SrCaPI (Pmm2)
functional: rSCAN
remark: doubtful: it includes the strain energy of another functional's geometry
energy of formation: -1.3 eV/atom

CuMg5O6 (C2/m)
functional: SevenNet-0 (machine-learned potential)
energy of formation: -2.3 eV/atom